First-principles data

r2SCAN+rVV10 gives a substrate-free TiO<sub>2</sub> film (tetragonal rutile, P42/mnm) with (001) orientation and 10 layers of cations (2×2 surface cell, 2 × (3 oxygen atoms replaced by 2 nitrogen atoms) on each face per 84 Å² cell) (remark: not checked against measurements) a mean QTAIM charge of the cations in cation plane 1 from the surface with the higher vacuum level of 2.08 e, a mean QTAIM charge of the cations in cation plane 2 from the surface with the higher vacuum level of 2.21 e, a mean QTAIM charge of the cations in cation plane 3 from the surface with the higher vacuum level of 2.36 e, a mean QTAIM charge of the cations in cation plane 4 from the surface with the higher vacuum level of 2.35 e, a mean QTAIM charge of the cations in cation plane 5 from the surface with the higher vacuum level of 2.37 e and a mean QTAIM charge of the cations in cation plane 6 from the surface with the higher vacuum level of 2.36 e.
r2SCAN+rVV10 gives a slab model of the monoclinic Hf<sub>0.5</sub>Zr<sub>0.5</sub>O<sub>2</sub> (110) surface (P21/c, free-standing, 8 cation layers) (cations ordered in alternating Hf and Zr planes, 3 HCl per surface, in-plane cell area 38 Å²) (remark: not checked against measurements; sensitive to the arrangement of H) a mean QTAIM charge of the cations in cation plane 1 from the surface with the higher vacuum level of 2.63 e, a mean QTAIM charge of the cations in cation plane 2 from the surface with the higher vacuum level of 2.65 e, a mean QTAIM charge of the cations in cation plane 3 from the surface with the higher vacuum level of 2.67 e, a mean QTAIM charge of the cations in cation plane 4 from the surface with the higher vacuum level of 2.67 e, a mean QTAIM charge of the cations in cation plane 5 from the surface with the higher vacuum level of 2.67 e and a mean QTAIM charge of the cations in cation plane 6 from the surface with the higher vacuum level of 2.67 e.